{"compound": "monoclinic Pt3Ta", "space_group": "P21/m", "method": "rVV10", "E_form [eV atom⁻¹]": -0.68}
{"compound": "monoclinic KZn4B3O9", "space_group": "P2/c", "method": "BLYP", "E_form [eV atom⁻¹]": -2.07}
{"compound": "Na2CdSnS4", "space_group": "C2", "method": "optB88-vdW", "E_form [eV atom⁻¹]": -0.86}
{"compound": "monoclinic Nb2Cs3AsSe11", "space_group": "Cc", "method": "DFT-r2SCAN", "E_form [eV atom⁻¹]": -0.91}